Computed values

| Crystal | Space group | Case | Theory | Remark | Result |
|---|---|---|---|---|---|
| (011̄2) NiHgO₂ surface | R3̄m | - | r2SCAN+U | - | E_vac − E_VBM 5.27 eV |
| Sr2MnTe6 | Amm2 | - | r2SCAN+rVV10 | - | maximum atomic magnetic moment μ_max 4.27 μB; magnetization 0.00 T; abs(P(EF)) 0.00 %; magnetic energy difference ΔE = E_other − EFM (lowest-energy other order) -65 meV per magnetic atom |
| Al₂ZnGeSb₄ | I4̄2m | carriers: both | a model fitted to full electron-phonon transport (PBEsol, on bands fitted to HSE06's, with spin-orbit coupling) | - | maximum n-type power factor (direction-averaged, from a model fitted to full matrix elements) 47 μW/(cm K²); maximum p-type power factor (direction-averaged, from a model fitted to full matrix elements) 37 μW/(cm K²) |
| KNa2As | Fm-3m | (111) surface | r2SCAN+rVV10 | may be polar | surface energy σ 0.56 J/m^2 |